Simulation summary

Task: estimate the r2SCAN shifted to the HSE06 gap result for Ba2MoO5 in I4mm.
Answer: ordinary-ray index of refraction at a wavelength of 589 nm 2.01 and real part of the refractive index for E ∥ c at 589 nm 1.93

Q: What does r2SCAN+rVV10 give for potassium strontium neptunium sulfide (K2SrNpS4) in P2/m?
A: The local magnetic moment on Np is 2.94 μB.

Q: What does r²SCAN give for the U-Pt-Al compound U2PtAl3 in P6_3/mmc?
A: The interband contribution to ε_2 at 3 eV is 15 and the interband contribution to ε_2 at 5 eV is 9.8.

Q: What does r²SCAN give for lanthanum nickel carbide (La3NiC4) in C2/m?
A: The plasma energy ħω_p is 3.24 eV, the rms Fermi velocity ⟨v_F²⟩^(1/2) is 3.52 ×10⁵ m/s, the electrical resistivity times electron MFP is 18.2 ×10⁻¹⁶ Ω m², the minimum unscreened plasma frequency is 2.72 eV, the max. plasma freq. is 3.94 eV and the figure of merit ρλ along the optimal transport axis is 13.3 ×10⁻¹⁶ Ω m².

Q: What does HSE give for lithium barium silver oxide (LiBa2AgO4) in P4/mmm?
A: The calculated E_g (direct) is 2.16 eV and the calculated E_g^SOC is 2.17 eV.

Task: estimate the r²SCAN result for the Zr-Tc-Pd compound Zr2TcPd in Fm-3m.
Answer: mean atoms-in-molecules (AIM) charge on Zr 1.46 e, mean atoms-in-molecules (AIM) charge on Tc -1.53 e and mean atoms-in-molecules (AIM) charge on Pd -1.40 e

Q: What does r²SCAN give for cadmium platinum oxide (CdPt3O6) in Cmmm?
A: The second-order elastic constant C11 is 382 GPa, the second-order elastic constant C12 is 184 GPa, the second-order elastic constant C13 is 129 GPa, the second-order elastic constant C22 is 353 GPa, the second-order elastic constant C23 is 157 GPa and the second-order elastic constant C33 is 318 GPa.

Q: What does r²SCAN give for the Y-Sc-Mg-Co compound YScMgCo in P4mm?
A: The wavelength of the reflectance dip is 620 nm and the reflectance at the dip is 49 %.